Simulation summary

formula  system  theory  remark  result
methylated amorphous SiO₂ as a model for SiOCH, with 2.8 Si–CH₃ nm⁻² and 1.4 OH nm⁻²  reaction O-H* + Ru(cymene)(chd) → O-Ru(chd)(cymene·H)* (Ru(cymene)(chd) = (1,3-cyclohexadiene)(p-cymene)ruthenium) at a full inhibitor layer of (dimethylamino)trimethylsilane (bound by SiMe3(NMe2) + H* → SiC3H9* + C2H7N; 0.7 per nm²), 1.45 nm² cell  r2SCAN+rVV10  an unconfirmed saddle; one patch of a glass that a learned potential made; the slab may have a lower form  reacting H-C distance at the transition state 1.35 Å; reacting Ru-O distance at the transition state 2.17 Å; reacting O-H distance at the transition state 1.28 Å; reacting Ru-C distance at the transition state 3.11 Å
amorphous Si₃N₄ with 4.3×10¹⁴ cm⁻² NH₂ and 4.3×10¹⁴ cm⁻² NH  reaction N-H* + Ru(EtCp)2 → N-Ru(EtCp)* + EtCpH (Ru(EtCp)2 = bis(ethylcyclopentadienyl)ruthenium) at a full inhibitor layer of butanal (bound by butanal → C4H8O*; 0.9 per nm²), 1.16 nm² cell  r2SCAN+rVV10  one patch of a glass that a learned potential made; the slab has a lower form  reacting H-C distance at the transition state 1.28 Å; reacting Ru-N distance at the transition state 2.13 Å; reacting N-H distance at the transition state 1.47 Å; reacting Ru-C distance at the transition state (shortest of 5) 2.16 Å; reacting Ru-C distance at the transition state (longest of 5) 3.21 Å
non-crystalline HfO₂ with 6.7 surface OH groups per square nanometer  reaction O-H* + Ru(tmm)(CO)3 → O-Ru(CO)3(tmm·H)* (Ru(tmm)(CO)3 = tricarbonyl(trimethylenemethane)ruthenium) at a full inhibitor layer of aniline (bound by aniline + OH* → C6H6N* + H2O; 4.2 per nm²), less one molecule per cell,, 1.19 nm² cell  r2SCAN+rVV10  one patch of a glass that a learned potential made  reacting H-C distance at the transition state 1.51 Å; reacting Ru-O distance at the transition state 2.35 Å; reacting O-H distance at the transition state 1.16 Å; reacting Ru-C distance at the transition state 3.13 Å
hydroxylated monoclinic ZrO2(-111), with 4.5 bridging OH per nm²  reaction O-H* + Ru(EtCp)2 → O-Ru(EtCp)* + EtCpH (Ru(EtCp)2 = bis(ethylcyclopentadienyl)ruthenium) at a full inhibitor layer of trimethoxy(propyl)silane (bound by Si(nPr)(OMe)3 + H* → SiC5H13O2* + CH4O; 2.3 per nm²), less one molecule per cell,, 1.33 nm² cell  r2SCAN+rVV10  -  reacting H-C distance at the transition state 1.33 Å; reacting Ru-O distance at the transition state (shorter of two) 2.11 Å; reacting Ru-O distance at the transition state (longer of two) 2.19 Å; reacting O-H distance at the transition state 1.30 Å; reacting Ru-C distance at the transition state (shortest of 5) 2.53 Å; reacting Ru-C distance at the transition state (longest of 5) 3.59 Å
non-crystalline InGaZnO₄ with 6.9 surface OH groups per square nanometer  reaction O-H* + Ru(EtCp)2 → O-Ru(EtCp)* + EtCpH (Ru(EtCp)2 = bis(ethylcyclopentadienyl)ruthenium) at a full inhibitor layer of (dimethylamino)trimethylsilane (bound by SiMe3(NMe2) + H* → SiC3H9* + C2H7N; 3.4 per nm²), less one molecule per cell,, 1.16 nm² cell  r2SCAN+rVV10  one patch of a glass that a learned potential made; the slab has a lower form  reacting H-C distance at the transition state 1.34 Å; reacting Ru-O distance at the transition state 2.21 Å; reacting O-H distance at the transition state 1.40 Å; reacting Ru-C distance at the transition state (shortest of 5) 2.25 Å; reacting Ru-C distance at the transition state (longest of 5) 3.60 Å
amorphous Al2O3 with 7.2 OH per nm²  reaction O-H* + AlMe3 → O-AlMe2* + CH4 (AlMe3 = trimethylaluminium) at a full inhibitor layer of aniline (bound by aniline + OH* → C6H6N* + H2O; 4.5 per nm²), less one molecule per cell,, 1.11 nm² cell  r2SCAN+rVV10  one patch of a glass that a learned potential made; the slab has a lower form  reacting H-C distance at the transition state 1.26 Å; reacting Al-O distance at the transition state 3.06 Å; reacting O-H distance at the transition state 1.41 Å; reacting Al-C distance at the transition state 2.12 Å
clean Ru(0001) surface  reaction [C6H5N]H* + Ru(dmpd)2 → [C6H5N]Ru(dmpd)* + Hdmpd (Ru(dmpd)2 = bis(2,4-dimethylpentadienyl)ruthenium) at a full inhibitor layer of aniline (bound by aniline → C6H6N* + ½ H2; 1.9 per nm²), 1.57 nm² cell  r2SCAN+rVV10  a spectator ligand has slipped on or left its metal  reacting H-C distance at the transition state 1.35 Å; reacting Ru-N distance at the transition state 2.17 Å; reacting N-H distance at the transition state 1.44 Å; reacting Ru-C distance at the transition state (shortest of 5) 2.07 Å; reacting Ru-C distance at the transition state (longest of 5) 2.94 Å
clean W(110) surface  reaction [C6H5N]H* + Hf(MeCp)2Me(OMe) → [C6H5N]Hf(MeCp)2(OMe)* + CH4 (Hf(MeCp)2Me(OMe) = methoxo(methyl)bis(methylcyclopentadienyl)hafnium) at a full inhibitor layer of aniline (bound by aniline → C6H6N* + ½ H2; 2.0 per nm²), 1.48 nm² cell  r2SCAN+rVV10  a spectator ligand has slipped on or left its metal  reacting H-C distance at the transition state 1.36 Å; reacting Hf-N distance at the transition state 2.37 Å; reacting N-H distance at the transition state 1.36 Å; reacting Hf-C distance at the transition state 2.42 Å
OH-terminated a-WO₃ (4.1 OH/nm²) as a model for tungsten native oxide  reaction [C4H9O3P]H* + Ru(EtCp)2 → [C4H9O3P]Ru(EtCp)* + EtCpH (Ru(EtCp)2 = bis(ethylcyclopentadienyl)ruthenium) at a full inhibitor layer of butylphosphonic acid (bound by BuPO3H2 + OH* → PC4H10O3* + H2O; 1.4 per nm²), less one molecule per cell,, 1.46 nm² cell  r2SCAN+rVV10  one patch of a glass that a learned potential made  reacting H-C distance at the transition state 1.46 Å; reacting Ru-O distance at the transition state 2.31 Å; reacting O-H distance at the transition state 1.16 Å; reacting Ru-C distance at the transition state (shortest of 5) 2.17 Å; reacting Ru-C distance at the transition state (longest of 5) 3.01 Å
non-crystalline TiO₂ with 4.1 surface OH groups per square nanometer  reaction O-H* + Ru(EtCp)2 → O-Ru(EtCp)* + EtCpH (Ru(EtCp)2 = bis(ethylcyclopentadienyl)ruthenium) at a full inhibitor layer of (dimethylamino)trimethylsilane (bound by SiMe3(NMe2) + H* → SiC3H9* + C2H7N; 3.4 per nm²), less one molecule per cell,, 1.46 nm² cell  r2SCAN+rVV10  one patch of a glass that a learned potential made  reacting H-C distance at the transition state 1.39 Å; reacting Ru-O distance at the transition state 2.14 Å; reacting O-H distance at the transition state 1.22 Å; reacting Ru-C distance at the transition state (shortest of 5) 2.16 Å; reacting Ru-C distance at the transition state (longest of 5) 3.09 Å
amorphous Ta2O5 with 4.7 OH per nm²  reaction [C6H5N]H* + Ru(EtCp)2 → [C6H5N]Ru(EtCp)* + EtCpH (Ru(EtCp)2 = bis(ethylcyclopentadienyl)ruthenium) at a full inhibitor layer of aniline (bound by aniline + OH* → C6H6N* + H2O; 3.9 per nm²), less one molecule per cell,, 1.27 nm² cell  r2SCAN+rVV10  one patch of a glass that a learned potential made; the slab has a lower form  reacting H-C distance at the transition state 1.39 Å; reacting Ru-N distance at the transition state 2.21 Å; reacting N-H distance at the transition state 1.29 Å; reacting Ru-C distance at the transition state (shortest of 5) 2.16 Å; reacting Ru-C distance at the transition state (longest of 5) 3.06 Å
wurtzite CoO(0001) with 5.7 bridging OH per nm² (a model of cobalt's native oxide)  reaction O-H* + Ru(EtCp)2 → O-Ru(EtCp)* + EtCpH (Ru(EtCp)2 = bis(ethylcyclopentadienyl)ruthenium) at a full inhibitor layer of acetylacetone (enol) (bound by Hacac + OH* → C5H7O2* + H2O; 2.8 per nm²), 1.40 nm² cell  r2SCAN+rVV10  an unconfirmed saddle; other bonds change too  reacting H-C distance at the transition state 1.46 Å; reacting Ru-O distance at the transition state 2.06 Å; reacting O-H distance at the transition state 1.25 Å; reacting Ru-C distance at the transition state (shortest of 5) 3.67 Å; reacting Ru-C distance at the transition state (longest of 5) 5.15 Å